First-principles data

Q: What does HSE06 give for VGaF3 in Pm-3m?
A: The largest on-site spin moment is 2.407 μB.